Calculated properties

At the DFT-r2SCAN level, Mg2Ag9Zn (P4/mmm) shows an average QTAIM charge of Mg of 1.57 e, an average QTAIM charge of Ag of -0.38 e and an average QTAIM charge of Zn of 0.31 e. According to DFT-r2SCAN, Mg2CdWN4 (No. 31) has an E_form of -0.76 eV per atom.